DFT results

We ran HSE06 on the (10-10) surface of SrLa2Cu6 (P6/mmm) (19.1 Å film) (remark: doubtful: it includes the strain energy of another functional's geometry) and found that its surface energy is 1.06 J/m².